{"compound": "bare Ru(0001) versus 4H-SiC(0001), with one OH on each top Si atom", "system": "initial uptake of tricarbonyl(trimethylenemethane)ruthenium after the inhibitor (dimethylamino)trimethylsilane (100 Pa; a layer with a one-molecule gap in each cell wherever it stays), precursor at 10 Pa", "method": "transition-state theory on optB88-vdW//r2SCAN+rVV10 (no better than guessing on published processes)", "remark": "r2SCAN+rVV10 missed its lab check on sticking probabilities; first steps on ideal surfaces, not a film's selectivity; this approach missed its lab check on selectivity; uptake on Ru(0001) may be too high; uptake on hydroxylated SiC may be too high", "log10 of the uptake rate on Ru(0001) over that on hydroxylated SiC (150 °C)": 18.7, "log10 of the uptake rate on Ru(0001) over that on hydroxylated SiC (250 °C)": 15.8, "log10 of the uptake rate on Ru(0001) over that on hydroxylated SiC (350 °C)": 13.9}
{"compound": "H on O's site in a stack of amorphous Al2O3 between W(110) electrodes with 6.2 more O per nm²", "system": "1.5 Å from the electrode's outer plane at interface 1, at a site bonded to 1 Al + 3 W, 8.8×10¹³ per cm²", "method": "DFT-HSE06", "remark": "one site in one model; the defect moves or rebonds away from this site; another form of the defect shifts it differently; only its sign was checked against measurements", "shift of the electron barrier (positive if the effective work function rises) [eV]": 0.22}
{"compound": "unsupported (001) nanosheet comprising 6 cationic layers of antipolar Pbca-HfO2", "system": "indexed on a 10.0 × 5.2 × 5.0 Å cell, with 2 HF taken up on each face per 52 Å² cell", "method": "r2SCAN+rVV10", "remark": "not checked against measurements", "mean bond length of OH bound to 2 cations (at the surface) [Å]": 2.17, "mean Bader charge of OH bound to 2 cations (at the surface) [e]": -0.67}
{"compound": "monoclinic (P21/c) Hf0.5Zr0.5O2 with Al on 12.5% of the cation sites and compensating vacancies on 3.12% of the O sites", "system": "clamped to the polar phase's (001) plane at 0% biaxial strain, in its own lowest orientation, one quasi-random Hf14Zr14Al4O62 cell", "method": "HSE06 on r2SCAN+rVV10 geometries", "remark": "not checked against measurements", "theoretical band gap (counting any defect levels) [eV]": 5.39}
{"compound": "α-cristobalite SiO2(101) with 4.9 single silanols per nm²", "system": "C atom (bonded to 3 H and C; one of 6 alike) of intact adsorbed Al(OiPr)3, coverage 0.61 per nm²", "method": "r2SCAN ΔSCF on r2SCAN+rVV10 geometries", "remark": "not checked against measurements", "core-level C 1s binding-energy shift (relative to C bonded to 3 H and C in gaseous Al(OiPr)3) [eV]": -0.49, "initial-state part of the C 1s shift (relative to C bonded to 3 H and C in gaseous Al(OiPr)3) [eV]": 0.13, "final-state (screening) part of the C 1s shift (relative to C bonded to 3 H and C in gaseous Al(OiPr)3) [eV]": -0.62}
{"compound": "hexagonal CaIn2", "space_group": "P63/mmc", "system": "r2SCAN structure", "method": "r2SCAN+SOC", "ballistic conductance per area (across the (0001) plane) [×10¹⁵ S/m²]": 0.0650, "ballistic conductance per area (across the (10-10) plane) [×10¹⁵ S/m²]": 0.111, "ballistic conductance per area (across the (11-20) plane) [×10¹⁵ S/m²]": 0.112, "ballistic conductance per area (across the (10-11) plane) [×10¹⁵ S/m²]": 0.104}
{"compound": "dissociative attachment process e + MoCl4I → Cl⁻ + MoCl3I in the gas phase", "method": "CCSD(T)//ωB97X-D3(BJ)", "remark": "not checked against measurements; some of this molecule's thresholds have a large triples correction", "thermochemical threshold energy at 0 K [eV]": -1.62}
{"compound": "TS geometry for migration of atomic oxygen into Rh(111)", "system": "1.8 O atoms/nm², between its most stable site on the surface and that up to 2.15 Å deep", "method": "rev-vdW-DF2", "height of O above the clean surface's top atoms [Å]": -0.81, "distance from O to the nearest Rh [Å]": 1.87, "Bader charge of O [e]": -0.80}
{"compound": "bare (100) face of TiN", "system": "reaction [C6H13S]* + Ru(tmm)(CO)3 → [C6H13S]Ru(tmm)(CO)2* + CO (Ru(tmm)(CO)3 = tricarbonyl(trimethylenemethane)ruthenium) at a full inhibitor layer of hexanethiol (bound by HexSH → C6H13S* + ½ H2; 5.6 per nm²), less one molecule per cell,, 1.78 nm² cell", "method": "r2SCAN+rVV10", "remark": "an unconfirmed saddle; other bonds change too", "reacting Ru-S distance at the transition state [Å]": 3.00, "reacting Ru-C distance at the transition state [Å]": 2.60}
{"compound": "lone lithium atom on a free-standing one-layer 1T-TiS2 membrane with one missing S atom in the top face", "method": "rev-vdW-DF2 on r2SCAN+rVV10 geometries", "remark": "not checked against measurements", "barrier to pass through the sheet from where it lands (from above) [eV]": 2.10, "barrier to pass through the sheet from where it lands (from below) [eV]": 2.06}
{"compound": "reaction of adsorbed cyclo[C(CHCH)CCCHCHCH] with adsorbed O to adsorbed cyclo[C(CHC)CCCHCHCH] and OH on Mo(321)", "method": "optB88-vdW//rev-vdW-DF2", "remark": "not checked against measurements", "reaction energy (each species adsorbed separately) [eV]": 0.25}
{"compound": "bare Ru(0001)", "system": "trimethylaluminium adsorbed, 1.01 nm² cell", "method": "optB88-vdW//r2SCAN+rVV10", "remark": "not checked against measurements", "molecular adsorption energy (negative if bound) [eV]": -1.68}
{"compound": "Hf in place of Al at the 180° domain wall on (21-30) in wurtzite AlN", "system": "an IDB* with a kink every 2½ cells, whose step moves those kinks, at +2% biaxial strain across the polar axis, charge +1, one defect per 82 Å² of wall", "method": "r2SCAN+rVV10", "remark": "not checked against measurements; uncorrected for its images' field, which can attract the wall", "binding energy to the wall (positive if they attract) [eV]": 0.093, "size of its energy difference between the two domains [eV]": 0.000}
{"compound": "bare surface of amorphous InGaZnO4", "system": "reaction H2 → H* + H* (dissociative adsorption), 1.16 nm² cell", "method": "rev-vdW-DF2//r2SCAN+rVV10", "remark": "not checked against measurements; one patch of a glass that a learned potential made", "adsorption energy before reaction (negative if bound) [eV]": -0.16, "reaction energy (from the separated reactants to the product, at the best site found) [eV]": -0.87}
{"compound": "dissociation of adsorbed CH3CHCH into CH3CCH* and H* on Si-terminated Mo3Si(110)", "method": "harmonic transition-state theory on r2SCAN+rVV10//rev-vdW-DF2", "remark": "the same calculation in rev-vdW-DF2 missed its lab check on barriers", "log10 of the forward rate constant in s⁻¹ (200 °C)": 6.0, "log10 of the forward rate constant in s⁻¹ (300 °C)": 7.2, "log10 of the forward rate constant in s⁻¹ (400 °C)": 8.1, "log10 of the backward rate constant in s⁻¹ (300 °C, per site at unit coverages)": 9.1}
{"compound": "glassy AlF3", "system": "reaction Al(C2H5)* + F* + C2H6(g) → Al(C2H5)2* + HF(g) at a top Al atom (originally bonded to 5 F), 1.39 nm² cell", "method": "RPBE//r2SCAN+rVV10", "remark": "not checked against measurements; a state may be metastable; one site of one small amorphous model", "reaction energy of the ligand's uptake [eV]": 3.11}